Simulation summary

A C atom (in a molecule with no bond to the surface; bonded to 2 H and 2 C; C-C 1.48 to 1.52 Å) of intact adsorbed butanal on amorphous SiO$_2$ bearing 4.1 OH groups per square nanometer (coverage 0.69 per nm²) was studied in PBEsol ΔSCF on r2SCAN+rVV10 geometries (remark: not checked against measurements; one small patch, and a learned potential made the glass; the surface is metastable, as it has a lower form; at best metastable, as a reacted form is lower), where its core-level C 1s binding-energy shift (relative to C bonded to 2 H and 2 C in gaseous butanal, 1.50 and 1.52 Å from its heavy neighbours) equals -0.31 eV.